Simulation summary

At the r2SCAN meta-GGA level, Ba₄Al₂Te₂S₅ [P4/mbm, tetragonal] shows a magnetic moment per atom of 0.00 Bohr magnetons per atom.
According to r2SCAN meta-GGA, irarsite (IrAsS) [P213] has a magnetic moment per atom of 0.00 Bohr magnetons per atom.
At the r2SCAN meta-GGA level, a CsCl-type TiFe(110) slab (non-spin-polarized) shows a workfunction of 4.52 eV.
At the r2SCAN+rVV10 level, Cu₂CdSiSeS₃ [Cm, monoclinic] shows a ΔH_f of -0.59 eV per atom.
At the a calculation of effective masses (r2SCAN on HSE06's structure, without spin-orbit coupling) level, Ag₃PS₄ [Pmn2₁, orthorhombic] shows a splitting between the spin-up and spin-down conduction band minima of 0.00 eV, an energy of the next band above the CBM at the same k-point, relative to the CBM of 1.10 eV, a closest approach in energy of the top valence band to the next lower band around the VBM of 0.28 eV, a hole effective mass in the lightest direction of 0.56 mₑ, a highest hole effective mass in any crystal direction of 1.87 mₑ and an energy separation between the VBM and the opposite-spin valence band edge of 0.00 eV.
According to r2SCAN meta-GGA, Mg2Rh3Si [Cmmm] has a volume per atom of 13.8 A^3/atom.
According to r2SCAN meta-GGA, ScFe6Al6 [Immm] has an elongation of the crystal's equilibrium form of 1, a flatness of the minimum-surface-energy crystal shape of 1.01, an area fraction of the dominant facet family in the Wulff shape of 17 %, a mean specific surface energy of the Wulff polyhedron of 2.11 J m⁻², a ΔE_f (5 nm particle) of -0.114 eV per atom and a sphericity Ψ of the equilibrium particle shape of 0.96.
At the r2SCAN meta-GGA level, a Co₄RuAl(112̄) slab [C2/m, monoclinic] shows a workfunction of 4.81 eV.
At the HSE06, as a correction to r2SCAN level, a Pr₃Re₂O₉(102̄) slab [P1̄, triclinic] (remark: 4f levels left out) shows a depth of the HSE06 conduction band minimum below the vacuum level of 4.12 eV and a HSE06 ionisation potential (IP) of 5.35 eV.
According to r2SCAN+rVV10, Pd₃Au₄ [Immm, orthorhombic] (remark: 59% if the elements aren't told apart) has an area fraction of the dominant facet family in the Wulff shape of 32 %.
According to r2SCAN meta-GGA, YCoAl2 [Cmcm] has a ρ(300 K) of 36.4 μΩ·cm.
At the r2SCAN meta-GGA level, Co₇Al₃ [C2/m, monoclinic] shows a majority-minus-minority spin polarisation of the current of 82 %, a lowest Drude plasma frequency in any crystal direction of 4.97 eV, a largest plasma energy ħω_p along any direction of 5.92 eV, a ρ_0λ of 11.1 10⁻¹⁶ Ω m², a best-axis ρλ product of 8.3 10⁻¹⁶ Ω m² and a resistivity × electron MFP, worst axis of 14.6 10⁻¹⁶ Ω m².